Formula	System	Theory	Remark	Total ionization cross section at an incident electron energy of 8 eV [Å²]	Total ionization cross section at an incident electron energy of 10 eV [Å²]	Total ionization cross section at an incident electron energy of 12 eV [Å²]	Total ionization cross section at an incident electron energy of 15 eV [Å²]	Total ionization cross section at an incident electron energy of 20 eV [Å²]	Total ionization cross section at an incident electron energy of 30 eV [Å²]
gaseous Ru(PMe3)	name: (trimethylphosphine)ruthenium	binary-encounter-Bethe (BEB) theory on G0W0 levels//ωB97X-D3(BJ)	not checked against measurements	1.38	3.09	4.88	7.82	12.9	19.2
gaseous ZrCpCl2	name: dichloro(cyclopentadienyl)zirconium	binary-encounter-Bethe (BEB) theory on G0W0 levels//ωB97X-D3(BJ)	not checked against measurements	0.152	0.503	1.52	4.65	9.98	17.1
gaseous Ru(CO)(tBu-dad)	name: carbonyl(1,4-di-tert-butyl-1,4-diazabutadiene)ruthenium	binary-encounter-Bethe (BEB) theory on G0W0 levels//ωB97X-D3(BJ)	not checked against measurements; a ground state's spin is unsure	0.780	2.41	4.23	8.65	18.1	31.5
gaseous AsH(NEt2)2	name: bis(diethylamino)arsine	binary-encounter-Bethe (BEB) theory on G0W0 levels//ωB97X-D3(BJ)	not checked against measurements	0.0318	0.737	1.84	5.25	12.8	23.6
gaseous Y(NH2)(NMe2)2	name: amidobis(dimethylamido)yttrium	binary-encounter-Bethe (BEB) theory on Hartree-Fock orbitals with an ωB97M-V threshold	not checked against measurements	0.102	0.795	1.90	4.08	8.88	15.8